{"formula": "decomposition of surface-bound HCOOH to surface-bound CHOH and O on Ru(0001) with 2.0 coadsorbed CH2CHCHCH2 per nm²", "case": "1.02 nm² cell", "xc": "RPBE//rev-vdW-DF2", "remark": "not checked against measurements; an adsorbed state may be short-lived", "reaction energy (each species adsorbed separately) [eV]": 0.03}